Computed values

According to r²SCAN ΔSCF, the (V_Ga–S_As) defect complex in CuAu-I ordered GaInAs2 (P-4m2) (In and Ga in alternate (001) planes (the real alloy is mostly random), charge -2, atom: S with 1 Ga at 2.35 Å and 2 In at 2.56 Å, part of the defect) (remark: such values missed their lab check, which had only other elements; one k-point can split like atoms by about 0.3 eV) has a S 2p XPS chemical shift vs. S on the As site (q = +1) of -1.16 eV, an initial-state contribution to the S 2p core-level shift relative to substitutional S on the As site in charge state +1 of -1.31 eV and a final-state component of the S 2p CLS (vs. S_As with q = +1) of 0.15 eV.
At the r²SCAN ΔSCF level, the (Ti_Mo–F_S) defect complex in 2H-MoS2 (2H polytype, at the measured lattice, charge -1, atom: S with 1 Ti at 2.39 Å and 2 Mo at 2.41 to 2.42 Å, 2.4 Å from the defect) (remark: such values missed their lab check, which had only other elements) shows a ΔBE(S 2p) vs. defect-free bulk of -0.91 eV, a S 2p initial-state CLS vs. defect-free bulk of -0.94 eV and a ΔE_B(S 2p) due to final-state effects (vs. the pristine host) of 0.03 eV.